Computed values

crystal; symmetry; system; functional; remark; principal ²⁷Al hyperfine value (smallest in size) [MHz]; principal ²⁷Al hyperfine value (middle in size) [MHz]; principal ²⁷Al hyperfine value (largest in size) [MHz]
wurtzite AlN; -; As_Al, charge +1, spin 1/2, about Cs symmetry, nucleus: Al with 4 N at 1.88 to 1.90 Å, 8.01 Å from the atom with the most spin, mean of 2 alike; HSE06; "this charge is never the stable one; rough, as it's sensitive to the k-mesh; the isotropic part lacks core polarization"; 5.51; 5.52; 6.36
α-Al₂O₃; R3̄c; C_O-F_O associate, charge 0, spin 1/2, about C1 symmetry, nucleus: Al with 4 O at 1.79 to 1.98 Å and 1 C at 1.93 Å, 1.93 Å from the atom with the most spin; HSE06; the isotropic part lacks core polarization; 30.7; 31.2; 45.5